{"formula": "bare TiN(100)", "case": "reaction WF6 → WF5* + F* at a full inhibitor layer of acetic acid (bound by AcOH → C2H3O2* + ½ H2; 5.6 per nm²), 1.78 nm² cell, gas at 10 Pa", "xc": "transition-state theory on rev-vdW-DF2//r2SCAN+rVV10", "remark": "not checked against measurements; from a constrained structure, not a true saddle; other bonds change too; the inhibitors move aside, over an unknown barrier; with estimated vibrations", "log10 of the reverse rate constant in s⁻¹ at 400 °C": 7.1}
{"formula": "clean (0001) surface of ruthenium", "case": "reaction Hf(NO3)4 → HfN4O12* (with its ring open) at a full inhibitor layer of aniline (bound by aniline → C6H6N* + ½ H2; 1.9 per nm²), less one molecule per cell,, 1.57 nm² supercell, gas pressure 10 Pa", "xc": "transition-state theory on rev-vdW-DF2//r2SCAN+rVV10", "remark": "not checked against measurements; from a constrained structure, not a true saddle; other bonds change too; with estimated vibrations", "log10 of the reverse rate constant in s⁻¹ at 250 °C": -20.0}
{"formula": "amorphous HfO₂ with 6.7 OH/nm²", "case": "reaction HfCl4 → HfCl3* + Cl* at a full inhibitor layer of (dimethylamino)trimethylsilane (bound by SiMe3(NMe2) + H* → SiC3H9* + C2H7N; 2.5 per nm²), less one molecule per cell,, 1.19 nm² supercell, gas pressure 10 Pa", "xc": "transition-state theory on HSE06-D3(BJ)//r2SCAN+rVV10", "remark": "not checked against measurements; an unconfirmed saddle; in the adsorbed product the ligand only bridges to the surface; one patch of a glass that a learned potential made; with estimated vibrations", "log10 of the reverse rate constant in s⁻¹ at 250 °C": 5.5}
{"formula": "amorphous Al₂O₃ with 7.2 OH/nm²", "case": "reaction O-H* + MoOCl4 → O-MoOCl3* + HCl at a full inhibitor layer of acetylacetone (enol) (bound by Hacac + OH* → C5H7O2* + H2O; 3.6 per nm²), less one molecule per cell,, 1.11 nm² supercell, gas pressure 10 Pa", "xc": "transition-state theory on HSE06-D3(BJ)//r2SCAN+rVV10", "remark": "not checked against measurements; from a constrained structure, not a true saddle; one patch of a glass that a learned potential made; the slab has a lower form; with estimated vibrations", "log10 of the reverse rate constant in s⁻¹ at 400 °C": 8.7, "log10 of the reaction probability at 400 °C": -0.3}